Computed values

According to transition-state theory on RPBE with r²SCAN+rVV10's prefactor, a single Rh adatom at a square-microfacet (A-type) step on the Ag(111) surface (remark: the same calculation in r2SCAN+rVV10 missed its lab check on barriers; the adatom is metastable, as it's lower once it enters or rearranges the surface; the prefactor is assumed, and may be tenfold off; only a scale, as the barrier is under 3 kT) has an exchange rate per path for step descent at 100 °C of 1.1e+11 s⁻¹, an exchange rate per path for step descent at 250 °C of 2.3e+11 s⁻¹ and an exchange rate per path for step descent at 400 °C of 3.3e+11 s⁻¹.